Simulation summary

InGaZnO4 with an amorphous structure, O atom (of a hydroxyl; neighbours Ga at 1.86 Å (which has 4 O), Zn at 2.04 Å (4 O), Zn at 2.48 Å (5 O); H at 0.985 Å; 0.99 Å from the defect) at interstitial H (charge +1; as a hydroxyl; nearest metals Zn at 2.3 Å, Ga at 2.5 Å, Zn at 2.6 Å, Ga at 2.7 Å and Zn at 3.4 Å), convolved with a 1 eV broadening function, energies calibrated on the observed peak of ZnO
functional: r2SCAN with half a core hole
remark: not checked against measurements; a learned potential made the glass
absolute height of the 1st of 2 peaks in the oxygen K-edge absorption spectrum: 0.74 Mb
O K-edge absorption cross section at the 2nd of 2 peaks: 1.49 Mb